First-principles data

A Ga–B defect pair ($\mathrm{Ga_{As}}$–$\mathrm{B_{Ga}}$) in cubic GaAs (charge -1, spin 1/2, about Cs symmetry, nucleus: As with 4 Ga at 2.46 Å, 8.01 Å from the atom with the most spin, mean of 2 alike) was studied in DD-PBE0 on HSE06 geometries (remark: the isotropic part lacks core polarization), where its isotropic ⁷⁵As hyperfine coupling a equals 12.1 MHz and its axial ⁷⁵As hyperfine coupling b (A∥ = a + 2b) equals 8.75 MHz.